Computed values

cobalt on Al sites in the Al3Sc(111) / Ti-terminated TiN(111) coincidence interface, substituting for Al 1.1 Å from the interface plane, one solute atom per 0.87 nm², matched at 1:4 surface cells, rotated by 0°, TiN strained by -3.4% and -3.4% by r2SCAN meta-GGA (remark: not checked against measurements; an idealized interface, with no sites tried inside the TiN) -> segregation energy E_seg (zero: solute substituting in bulk Al3Sc, negative: bound) 0.54 eV
tungsten substituted for scandium at the coincidence-site-lattice (CSL) interface of Al3Sc(111) and Ru(0001), most strongly compressed Sc site, area per solute 0.87 nm², surface cells matched 3:13, θ = 16.1°, ε(Ru) = 2.7% and 2.7% by r2SCAN meta-GGA (remark: not checked against measurements; an idealized interface, with no sites tried inside the Ru) -> segregation energy E_seg (zero: solute substituting in bulk Al3Sc, negative: bound) -1.05 eV
Mo replacing Al at the Σ3 (112) symmetric tilt boundary about [1-10] in Cu3Au-type Al3Sc, 1.64 nm² per solute atom by r2SCAN meta-GGA (remark: not checked against measurements; the solute relaxes over 1 Å off that site) -> min E_seg vs. substitutional solute in bulk Al3Sc (E_seg < 0: segregation favored) -0.82 eV